Computed values

compound  system  theory  remark  result
amorphous indium gallium zinc oxide with an atomic ratio of In:Ga:Zn = 1:2:1  Ga atom (with a share of the trapped electrons; neighbours O at 1.83, 1.83 and 1.96 Å; nearest metal In at 2.63 Å; 1.67 Å from the defect) at an O vacancy with one H 3.9 Å away (charge -1; as H on metal; the missing O was bonded to 1 In and 2 Ga; the metals nearest to the vacant site are In at 1.4 Å, Ga at 1.7 Å, Zn at 2.2 Å, Ga at 2.8 Å and Zn at 3.6 Å)  r2SCAN  a learned potential made the glass; metals trap two of the electrons, and in HSE06 such forms are almost never as stable as charge +1  gain of s electrons in the atom's sphere (relative to the same atom without the defect) 0.06
the gas-phase protolysis SiH(N(CH3)2)3 + N2H4 → Si(N(CH3)2)3(NHNH2) + H2  -  ωB97X-D3(BJ)  -  reaction entropy at 298 K and 1 bar -49.3 J/(mol K); zero-point contribution to the reaction enthalpy -18.6 kJ/mol
fluorinated α-Al2O3(0001), with 10.2 F per nm²  ligand transfer F* + CCl4 → Cl* + CFCl3, which hands Cl to a top Al atom (originally bonded to 2 O and 2 F), 1.37 nm² cell  rev-vdW-DF2//r2SCAN+rVV10  r2SCAN+rVV10 missed its lab check on barriers; the starting site has a lower form  activation barrier (from the adsorbed state) 0.42 eV; transition-state energy (relative to the separated reactants) 0.14 eV; reverse barrier (from the adsorbed products) 0.33 eV; overall barrier (largest rise from any state to a later one, desorption included) 0.42 eV
4H-SiC  Mg_Si-Oᵢ, 4H polytype, charge -1, spin 1/2, on the quasi-cubic site of Si, about Cs symmetry, nucleus: C with 4 Si at 1.86 to 1.90 Å, 2.83 Å from the atom with the most spin, mean of 2 alike  r2SCAN on HSE06 geometries  -  net spin on the atom (in its Voronoi cell) 0.038 electrons